First-principles data

r2SCAN meta-GGA run on TiCu2Al3 (Cmmm) finished: wavelength (dip in reflectance) = 570 nm, reflectance (dip in reflectance) = 48 %
r2SCAN meta-GGA run on Y3RuAg2 (P4/mmm) finished: wavelength (dip in reflectance) = 390 nm, reflectance (dip in reflectance) = 34 %
r2SCAN meta-GGA run on BaPdGe2 (Pmmn) finished: wavelength (dip in reflectance) = 430 nm, reflectance (dip in reflectance) = 39 %
r²SCAN+U run on NiFe(BO3)2 (R-3) finished: wavelength (dip in reflectance) = 580 nm, reflectance (dip in reflectance) = 9 %
r2SCAN meta-GGA run on CuMn2S4 (Fd-3m) finished: wavelength (dip in reflectance) = 520 nm, reflectance (dip in reflectance) = 30 %
r2SCAN meta-GGA run on CaMgAu (P4/nmm) finished: wavelength (dip in reflectance) = 750 nm, reflectance (dip in reflectance) = 65 %
r2SCAN meta-GGA run on PaFeAsN (P4/nmm) finished: wavelength (dip in reflectance) = 450 nm, reflectance (dip in reflectance) = 34 %
r²SCAN+rVV10 run on La4IrS3 (I4/mmm) finished: wavelength (dip in reflectance) = 520 nm, reflectance (dip in reflectance) = 23 %